First-principles data

crystal; functional; remark; work of separation [J m-2]; work of adhesion (limited to the metal's work of cohesion) [J m-2]; equilibrium wetting angle θeq [°]
CoAl(110) on ZrO2(110) (polar orthorhombic hafnia structure); r²SCAN+rVV10; this method failed a lab check: a work of adhesion's change between two substrates; 1.89; 1.89; 107